Computed values

r²SCAN run on Zn at the fcc Cu Σ19(331)[1-10] symmetric tilt grain boundary, substituting for Cu 2.3 Å from the boundary plane, one solute atom per 1.11 nm² (remark: this method missed its lab check) finished: segregation energy from a substitutional site in bulk Cu (negative if bound) = -0.08 eV